crystal; case; method; remark; log10(R_Mo(110)/R_HfO₂) for uptake at 150 °C; log10(R_Mo(110)/R_HfO₂) for uptake at 250 °C; log10(R_Mo(110)/R_HfO₂) for uptake at 350 °C
pair of bare Mo(110) and, as its reference, amorphous HfO₂ with 6.7 OH/nm²; initial uptake of trimethylindium with no inhibitor, precursor at 10 Pa; transition-state theory on rev-vdW-DF2//r2SCAN+rVV10 (no better than guessing on published processes); "this method missed its lab check on sticking probabilities; first steps on ideal surfaces, not a film's selectivity; one patch of a glass that a learned potential made; this approach missed its lab check on selectivity; uptake on Mo(110) may be too high"; 0.0; 0.5; 1.2